First-principles data

AlN(10-10) slab with each top Al terminated by a single NH2 and each top N by a single H, N atom (in C2H8AlN2; bonded to 2 H and N; accepting an H bond from N) of the adsorbed product of the step N-AlEt2* + N2H4 → N-AlEt(NHNH2)* + C2H6 (earlier: AlEt3 monomer binds at N-H and loses Et as C2H6), coverage 1.08 × 10¹⁴ cm⁻² | PBEsol ΔSCF on r2SCAN+rVV10 geometries (remark: its lab check passed, but had no case like this; the product may have lower forms) | N 1s core-level binding energy (CLBE, from the surface's pre-adsorption vacuum level, aligned to one measured peak): 404.04 eV | ΔBE(N 1s) vs. the substrate peak: 3.10 eV
hydroxylated monoclinic ZrO2(001) surface (7.5 bridging OH/nm²), N atom (in C7H11HfN; bonded to 2 C and Hf, and to Zr of the surface) of the adsorbed product of the step O-H* + O-Hf(C5H5)(NMe2)2* → (O)2Hf(C5H5)(NMe2)* + HNMe2 (earlier: HfCp(NMe2)3 binds at O-H and loses NMe2 as HNMe2), coverage 0.93 × 10¹⁴ cm⁻² | PBEsol ΔSCF on r2SCAN+rVV10 geometries (remark: its lab check passed, but had no case like this; the product may have lower forms) | N 1s core-level binding energy (CLBE, from the surface's pre-adsorption vacuum level, aligned to one measured peak): 402.98 eV
distorted form of the adsorbate-free c-TaN(100) surface, surface N atom (bonded to 5 Ta, and to Mo of the adsorbate; 0.6 Å below the adsorbate-free surface's top heavy atom) beside intact adsorbed MoOCl4, coverage 0.65 × 10¹⁴ cm⁻² | r2SCAN ΔSCF on r2SCAN+rVV10 geometries (remark: its lab check passed, but had no case like this; the thin slab distorts; the surface is metastable, as it has a lower form; partly dissociated, with a bond stretched by over 18%; the slab is probably too thin, so it may be 0.4 eV off; at best metastable, as a reacted form is lower) | N 1s binding energy (referenced to the Fermi level, calibrated to one measured line): 397.87 eV | ΔBE(N 1s) vs. the substrate peak: -0.55 eV | ΔBE_initial(N 1s) vs. substrate peak: -0.58 eV | final-state contribution to the N 1s core-level shift relative to the substrate peak: 0.03 eV
bare β-Si3N4(0001), surface N atom (bonded to 2 Si, and to Cl of the adsorbate; 0.3 Å below the adsorbate-free surface's top heavy atom) beside reacted ClF3 (split into Cl (on N) and 3 × F (on Si)), coverage 0.67 per nm² | PBEsol ΔSCF on r2SCAN+rVV10 geometries (remark: its lab check passed, but had no case like this; the surface is metastable, as it has a lower form; other products may be lower) | N 1s core-level binding energy (CLBE, from the surface's pre-adsorption vacuum level, aligned to one measured peak): 404.46 eV | ΔBE(N 1s) vs. the substrate peak: 1.65 eV
surface-hydroxylated m-HfO2(-111) (2.3 OH_t and 2.3 OH_br per nm²), N atom (in C4H13N2OZr; bonded to 2 C and Zr, and to Hf of the surface; one of 2 alike) of the adsorbed product of the step O-Zr(NMe2)3* + H2O → O-Zr(NMe2)2(OH)* + HNMe2 (earlier: Zr(NMe2)4 binds at O-H and loses NMe2 as HNMe2), coverage 0.76 × 10¹⁴ cm⁻² | PBEsol ΔSCF on r2SCAN+rVV10 geometries (remark: its lab check passed, but had no case like this; the product may have lower forms) | N 1s core-level binding energy (CLBE, from the surface's pre-adsorption vacuum level, aligned to one measured peak): 403.25 eV
OH-terminated amorphous Ta2O5 (4.7 OH nm⁻²), N atom (in C4H13N2OTi; bonded to 2 C and Ti) of the adsorbed product of the step O-Ti(NMe2)3* + H2O → O-Ti(NMe2)2(OH)* + HNMe2 (earlier: Ti(NMe2)4 binds at O-H and loses NMe2 as HNMe2), coverage 0.79 × 10¹⁴ cm⁻² | PBEsol ΔSCF on r2SCAN+rVV10 geometries (remark: its lab check passed, but had no case like this; one small patch, and a learned potential made the glass; the surface is metastable, as it has a lower form; the product may have lower forms) | N 1s core-level binding energy (CLBE, from the surface's pre-adsorption vacuum level, aligned to one measured peak): 403.03 eV
bare GaN(10-10) surface, surface N atom (bonded to 3 Ga, and to Si of the adsorbate; 0.1 Å above the adsorbate-free surface's top heavy atom) beside reacted SiH(NMe2)3 (split into C4H13N2Si (on Ga and N) and C2H6N (on Ga)), coverage 1.01 × 10¹⁴ cm⁻² | PBEsol ΔSCF on r2SCAN+rVV10 geometries (remark: its lab check passed, but had no case like this; other products may be lower) | N 1s core-level binding energy (CLBE, from the surface's pre-adsorption vacuum level, aligned to one measured peak): 402.52 eV | ΔBE(N 1s) vs. the substrate peak: 0.44 eV
(0001) surface of ruthenium with every fcc hollow occupied by one hydrogen atom, N atom (in C12H31MoN4, which has no bond to the surface; bonded to C and Mo; one of 2 alike) of reacted Mo(NtBu)2(NMe2)2 (turned into C12H31MoN4 (with H from the slab, with no bond to the surface)), coverage 0.63 × 10¹⁴ cm⁻² | RPBE ΔSCF on r2SCAN+rVV10 geometries (remark: its lab check passed, but had no case like this; other products may be lower; a charge-transfer final state, so the main line may lie higher) | N 1s binding energy (referenced to the Fermi level, calibrated to one measured line): 397.62 eV